## gaseous GaMe3(SMe2)⁻, doublet, in loosely held pieces, anion of: (dimethyl sulfide)trimethylgallium
ωB97X-D3(BJ) results
shortest Ga-C distance: 2.023 Å
Ga-S distance: 2.346 Å